PBEsol run on LaSc2BiO6 (Pmm2), neutral F at an interstitial site, 30-atom supercell, referenced to the pure elements finished: formation energy = -1.6 eV
HSE06 run on BaGaP2O8 (C2/m), neutral native P interstitial, 36-atom supercell, referenced to the pure elements (remark: doubtful: it includes the strain energy of another functional's geometry) finished: formation energy = -7.2 eV
r2SCAN run on Ga8PAs7 (Cmm2), neutral antisite As on the Ga sublattice (site 4 of 4), 32-atom supercell, referenced to the pure elements finished: formation energy = 2.5 eV
SevenNet-0 (machine-learned potential) run on W7MoN8 (P2), neutral W vacancy (site 4 of 4), 32-atom supercell, referenced to the pure elements finished: formation energy = -0.3 eV
PET-OMat-S+D3(BJ) (machine-learned potential) run on In3GaAs3Sb (P1), neutral In-on-Sb antisite, 32-atom cell, from the pure elements finished: formation energy = 1.2 eV
PBEsol run on Na5Co2S4Br (I4mm), neutral Co vacancy, 36-atom supercell, referenced to the pure elements finished: formation energy = 0.8 eV
r2SCAN run on In3Al5P8 (R3m), neutral P vacancy (site 6 of 8), 48-atom supercell, referenced to the pure elements finished: formation energy = 4.7 eV
HSE06 run on MnSbTe, neutral Sb vacancy in a sheet, 36-atom supercell, referenced to the pure elements (remark: doubtful: it includes the strain energy of another functional's geometry) finished: formation energy = 0.1 eV
PET-OMat-S (machine-learned potential) run on Mo4S2SeTe5 (P3m1), neutral Mo vacancy (site 3 of 4), 36-atom supercell, referenced to the pure elements (remark: doubtful: it includes the strain energy of another functional's geometry) finished: formation energy = 3.4 eV
PET-OMat-S (machine-learned potential) run on Sc2Pd5Au5 (C2/m), neutral Au vacancy (next to 2 Au, 8 Pd and 2 Sc), 36-atom cell, from the pure elements finished: formation energy = 1.5 eV
MS-B86bl run on TlCdAsBr6 (P312), neutral O at an interstitial site, 27-atom supercell, referenced to the pure elements (remark: doubtful: it includes the strain energy of another functional's geometry) finished: formation energy = 0.5 eV
r2SCAN run on LaAg3In2 (P63/mmc), neutral antisite La on the In sublattice, 36-atom supercell, referenced to the pure elements finished: formation energy = 0.7 eV
HSE06 run on Ca2RhAl3 (R-3m), neutral Rh-on-Al antisite, 24-atom cell, from the pure elements (remark: doubtful: it includes the strain energy of another functional's geometry) finished: formation energy = -0.8 eV
PET-OMat-S (machine-learned potential) run on GeSi13C2 (Cm), neutral Si vacancy (site 3 of 10), 32-atom cell, from the pure elements finished: formation energy = 1.5 eV
LAK run on TaNb2SiC4 (P3m1), neutral Ta-on-Si antisite, 32-atom cell, from the pure elements (remark: doubtful: it includes the strain energy of another functional's geometry) finished: formation energy = -0.5 eV
PBEsol run on HfNbN2 (P-6m2), neutral C interstitial, 48-atom cell, from the pure elements finished: formation energy = 4.9 eV
MS-B86bl run on Ca2AgGa5 (P21/m), neutral C interstitial, 32-atom cell, from the pure elements (remark: doubtful: it includes the strain energy of another functional's geometry) finished: formation energy = 2.9 eV
r2SCAN run on Pt13Ag3 (P-6m2), neutral Ag vacancy (site 1 of 2), 48-atom simulation cell, Pt-rich chemical potentials finished: formation energy = 1.1 eV
HSE06 run on Hf2Nb2TiC5 (R3m), neutral Nb vacancy (site 1 of 2), 40-atom cell, from the pure elements (remark: doubtful: it includes the strain energy of another functional's geometry) finished: formation energy = 7.9 eV
MACE-MPA-0 (machine-learned potential) run on MgPd4In3 (I4/mmm), neutral antisite Pd on the Mg sublattice, 32-atom supercell, referenced to the pure elements finished: formation energy = 0.9 eV
TM run on Hf3ZrS2Se6 (P1), neutral Hf vacancy (next to 2 S and 4 Se), 36-atom supercell, referenced to the pure elements (remark: doubtful: it includes the strain energy of another functional's geometry) finished: formation energy = 7.1 eV
PBEsol run on Ga5Al2Sb7 (R3m), neutral antisite Al on the Sb sublattice (site 6 of 7), 42-atom supercell, referenced to the pure elements (remark: doubtful: it relaxed to a cell whose proportions differ from the given one's by over 8%) finished: formation energy = 1.6 eV
PBEsol run on Ta2VMoC2 (P3m1), neutral native Mo interstitial, 24-atom supercell, referenced to the pure elements finished: formation energy = 5.6 eV
LDA run on willemite-type zinc orthogermanate, neutral O vacancy (site 3 of 4), 42-atom supercell, referenced to the pure elements (remark: doubtful: it includes the strain energy of another functional's geometry) finished: formation energy = 4.3 eV
BEEF-vdW run on Ba3SnS4 (Pmm2), neutral S vacancy (next to 5 Ba and 1 Sn), 32-atom supercell, referenced to the pure elements (remark: doubtful: it includes the strain energy of another functional's geometry) finished: formation energy = 4.0 eV
r2SCAN run on Fe6CoGe (R-3m), neutral Co vacancy, 32-atom supercell, referenced to the pure elements finished: formation energy = 2.5 eV
MS1 run on Pt8Sb (I4/mmm), neutral Pt vacancy (next to 10 Pt and 2 Sb), 27-atom simulation cell, Sb-rich chemical potentials (remark: doubtful: it includes the strain energy of another functional's geometry) finished: formation energy = 0.3 eV
MS-B86bl run on NbW2S3Se3 (P3m1), neutral Se vacancy (site 1 of 3), 36-atom supercell, referenced to the pure elements (remark: doubtful: it includes the strain energy of another functional's geometry) finished: formation energy = 1.6 eV
MACE-MPA-0 (machine-learned potential) run on Y6AsSb5 (C2/m), neutral antisite Y on the Sb sublattice (site 2 of 3), 36-atom supercell, referenced to the pure elements finished: formation energy = 4.0 eV
PBEsol run on HfPt7 (C2/m), neutral N at an interstitial site, 32-atom simulation cell, Pt-rich chemical potentials finished: formation energy = 2.7 eV
LDA run on V5Ga2Si (Fmmm), neutral antisite Si on the Ga sublattice, 32-atom supercell, referenced to the pure elements (remark: doubtful: it includes the strain energy of another functional's geometry) finished: formation energy = -1.1 eV
PET-MAD-S 1.6 (machine-learned potential) run on In6AlAs5Sb2 (P1), neutral As vacancy (site 5 of 5), 28-atom supercell, referenced to the pure elements finished: formation energy = 2.4 eV